Computed values

Formula & Space group & Case & Theory & Computed minimum direct energy gap [eV] \\
\hline
orthorhombic CdHgS$_{2}$ & Pna2$_{1}$ & +1.5% biaxial strain in the (001) plane, other dimensions held & DD-r2SCANH+SOC & 1.459 \\